Simulation summary

Formula	Space group	Case	Theory	Remark	Result
PdTiGe	P-62m, no. 189	-	DFT (r2SCAN)	-	DOS within ~0.2 eV of EF 0.494 states/eV per atom
SnHgTi2	Pmmm, no. 47	(110) face, 7.3 Å thick	DFT (LDA)	-	DOS within ~0.2 eV of EF 1.329 states/eV per atom
SnNi2Li	Fm-3m, no. 225	(110) face, 4.2 Å thick	DFT (PBE)	doubtful	DOS within ~0.2 eV of EF 0.471 states/eV per atom
MoTiN2	P-6m2, no. 187	(11-20) face, 8.5 Å thick	DFT (PBEsol)	-	DOS within ~0.2 eV of EF 0.525 states/eV per atom
δ-SnAu	P63/mmc, no. 194	(11-20) face, 8.6 Å thick	DFT (PBE)	-	DOS within ~0.2 eV of EF 0.417 states/eV per atom
Al2NiCo	Pmm2, no. 25	-	DFT (PBE)	-	DOS within ~0.2 eV of EF 0.620 states/eV per atom; Fermi velocity averaged over the Fermi surface 3.127 10⁵ m/s
ordered NbAs0.5P0.5	Imm2, no. 44	(010) face, 5.2 Å thick	DFT (PBE)	-	DOS within ~0.2 eV of EF 0.942 states/eV per atom
ScMg2	P63/mmc, no. 194	(10-10) face, 8.3 Å thick	DFT (r2SCAN)	-	DOS within ~0.2 eV of EF 1.199 states/eV per atom
Co	Fm-3m	(111) surface, 6.1 Å film	WC	-	DOS within ~0.2 eV of EF 1.280 states/eV per atom; spin polarisation near the Fermi level -76.96 %; maximum site-projected spin moment 1.785 μB
ZrAs2	Pnma	(010) surface, 7.3 Å film	DFT (PBEsol)	doubtful	DOS within ~0.2 eV of EF 0.288 states/eV per atom
FeCuSrO3	Amm2, no. 38	(010) face, 3.9 Å thick	DFT (PBEsol)	-	DOS within ~0.2 eV of EF 0.312 states/eV per atom; spin polarisation near the Fermi level 58.11 %; maximum site-projected spin moment 2.701 μB
InAl2	P-3m1	(10-10) surface, 15.9 Å film	DFT (PBEsol)	-	DOS within ~0.2 eV of EF 0.430 states/eV per atom
SnCdAs2	R-3m, no. 166	-	DFT (r2SCAN)	-	DOS within ~0.2 eV of EF 0.545 states/eV per atom; Fermi velocity averaged over the Fermi surface 7.221 10⁵ m/s
Pb4Pt	P4/nbm, no. 125	(101) face, 4.4 Å thick	DFT (PBE)	-	DOS within ~0.2 eV of EF 0.482 states/eV per atom
Al3Pt2	-	(10-10) slab, thickness of about 11 Å, with substitution of the outermost Al by Si	DFT (PBE)	-	DOS within ~0.2 eV of EF 0.328 states/eV per atom
CSi3	P3m1	-	DFT (r2SCAN)	-	DOS within ~0.2 eV of EF 0.148 states/eV per atom
NiCoGeSi	P21/m, no. 11	(010) face, 9.7 Å thick	DFT (PBE)	-	DOS within ~0.2 eV of EF 0.498 states/eV per atom
ScSb	-	(001) slab, around 12 Å in thickness	DFT (PBEsol)	-	DOS within ~0.2 eV of EF 0.183 states/eV per atom
AlAs	-	(11-20) slab, thickness of about 9 Å, with substitution of the outermost As by Sb	DFT (PBEsol)	-	DOS within ~0.2 eV of EF 0.267 states/eV per atom
Zr2Ir	I4/mcm	(101) surface, 6.4 Å film	DFT (r2SCAN)	-	DOS within ~0.2 eV of EF 1.083 states/eV per atom
NiPdSi2	Pmn21, no. 31	(010) face, 16.0 Å thick	DFT (LDA)	-	DOS within ~0.2 eV of EF 0.383 states/eV per atom
TiS2	P-3m1, no. 164	-	DFT (r2SCAN)	-	DOS within ~0.2 eV of EF 0.100 states/eV per atom
ScY	P-6m2, no. 187	(11-20) face, 5.2 Å thick	DFT (PBEsol)	-	DOS within ~0.2 eV of EF 2.184 states/eV per atom
Ni2PtFe	P-6m2, no. 187	(11-20) face, 5.3 Å thick	DFT (PBE)	-	DOS within ~0.2 eV of EF 1.148 states/eV per atom; spin polarisation near the Fermi level -72.88 %; maximum site-projected spin moment 2.993 μB
AlNiRuTi	P4mm, no. 99	(110) face, 4.3 Å thick	DFT (r2SCAN)	-	DOS within ~0.2 eV of EF 0.705 states/eV per atom
AlCuNi2	Pmm2, no. 25	(110) face, 8.3 Å thick	DFT (r2SCAN)	-	DOS within ~0.2 eV of EF 0.602 states/eV per atom
MnFe2	P-3m1	(0001) surface, 7.1 Å film	DFT (PBE)	doubtful	DOS within ~0.2 eV of EF 1.331 states/eV per atom; spin polarisation near the Fermi level -8.82 %; maximum site-projected spin moment 2.809 μB
AlFe	-	(110) slab, thickness of about 8 Å, with substitution of the outermost Al by Ti	DFT (PBEsol)	-	DOS within ~0.2 eV of EF 1.044 states/eV per atom; spin polarisation near the Fermi level -18.44 %; maximum site-projected spin moment 1.225 μB
rutile WO2	P42/mnm, no. 136	(100) face, 15.0 Å thick	WC	-	DOS within ~0.2 eV of EF 0.253 states/eV per atom
WV	Cmmm, no. 65	(010) face, 6.6 Å thick	DFT (PBE)	-	DOS within ~0.2 eV of EF 1.123 states/eV per atom
Cu6Ni	-	(001) slab, ~8 Å slab cut parallel to {311} of the cubic parent structure, with Au occupying the outermost Cu sites	WC	-	DOS within ~0.2 eV of EF 0.403 states/eV per atom
CoFe3	Cmmm, no. 65	(010) face, 6.0 Å thick	DFT (PBEsol)	-	DOS within ~0.2 eV of EF 0.930 states/eV per atom; spin polarisation near the Fermi level -56.00 %; maximum site-projected spin moment 2.674 μB